DFT results

When monoclinic Li₃Zr₂Ir₄Te₁₂ in #10 is calculated with r2SCAN+D4, the energy of formation is -0.68 eV per atom.

We ran r2SCAN+rVV10 on Hg2GeTe2Se2 in C2 and found that its energy of formation is -0.19 eV per atom.

When monoclinic Sr₂ScV₂O₉ in #6 is calculated with r2SCAN+U, the energy of formation is -2.92 eV per atom.

When cubic CuRh₂Te₄ in #227 is calculated with r2SCAN+rVV10, the energy of formation is -0.39 eV per atom.